{"formula": "Ge(100)-p(2×2) (bare surface, buckled dimers)", "case": "reaction Si3H8 → Si2H5* + SiH3*, cell footprint 1.28 nm²", "xc": "r²SCAN+rVV10", "Si-Ge distance at the transition state (a bond that the reaction forms, shorter of two) [Å]": 2.53, "Si-Ge distance at the transition state (a bond that the reaction forms, longer of two) [Å]": 2.57, "Si-Si distance at the transition state (a bond that the reaction breaks) [Å]": 2.59, "lower bound on the transition state's imaginary frequency [cm-1]": 357}
{"formula": "TiN (100), bare", "case": "bis(ethylcyclopentadienyl)ruthenium adsorbed on a full inhibitor layer of benzaldehyde (bound by benzaldehyde → benzaldehyde*; 2.2 per nm²), cell footprint 1.78 nm²", "xc": "r²SCAN+rVV10", "shortest distance from the molecule's H to an inhibitor's O [Å]": 2.48, "height of the precursor's Ru above the undisturbed layer's top heavy atom [Å]": 2.6, "net Bader charge of the adsorbed molecule [e]": 0.00}